CdThTeO₆ in P3̄1c, No. 163
functional: r2SCAN meta-GGA
mean Bader basin volume (Cd): 14.3 Å³
mean Bader basin volume (Th): 18.6 Å³
mean Bader basin volume (Te): 8.4 Å³
mean Bader basin volume (O): 14.3 Å³

Ba₄BiAsCl₂ in P2/m, No. 10
functional: r2SCAN shifted to the HSE06 gap + SOC
refractive index at long wavelengths: 2.58
electronic permittivity: 6.65
refractive index at 589 nm: 2.78
birefringence at long wavelengths: 0.047
birefringence at 589 nm: 0.394
onset of direct absorption at 1 per μm: 1.08 eV

palladium zirconium oxide (Pd₂ZrO₆) in P3̄1m, No. 162
functional: r2SCAN + SOC
valence spin splitting: 0.00 meV
valence spin splitting coefficient α: 0.00 eV Å
conduction spin splitting: 0.00 meV
conduction spin splitting coefficient α: 0.00 eV Å

Sr₂Zn₂O₂TeS in P3m1, No. 156
functional: r2SCAN shifted to the HSE06 gap
refractive index at long wavelengths: 2.22
electronic permittivity: 4.94
refractive index at 589 nm: 2.33
birefringence at long wavelengths: 0.164
birefringence at 589 nm: 0.204
onset of direct absorption at 1 per μm: 3.36 eV

BaAg2BiSb in P4/nmm
functional: r2SCAN+rVV10
plasma frequency: 4.18 eV
rms Fermi velocity: 8.39 ×10⁵ m/s
resistivity times mean free path: 25.2 ×10⁻¹⁶ Ω m²
lowest plasma frequency: 1.38 eV
highest plasma frequency: 5.03 eV
resistivity times mean free path along best axis: 17.7 ×10⁻¹⁶ Ω m²

gadolinium scandium gallium oxide (Gd₂Sc₂Ga₂O) in I4/mmm, No. 139
functional: r2SCAN meta-GGA
electrons per atom (filled shells, Gd 5d): 2.0
band centre from the Fermi level (filled shells, Gd 5d): -1.73 eV
electrons per atom (filled shells, Gd 4f): 7.0
band centre from the Fermi level (filled shells, Gd 4f): -5.44 eV
electrons per atom (filled shells, Sc 3d): 1.7
band centre from the Fermi level (filled shells, Sc 3d): -2.32 eV

Ca3Au2 in P4/mbm
functional: r2SCAN meta-GGA
mean Bader basin volume (Ca): 17.1 Å³
mean Bader basin volume (Au): 40.9 Å³

intermetallic Sc₆Ga₂Sn in Immm, No. 71
functional: r2SCAN meta-GGA
resistivity times mean free path along worst axis: 40.4 ×10⁻¹⁶ Ω m²
spin polarisation of current: 5 %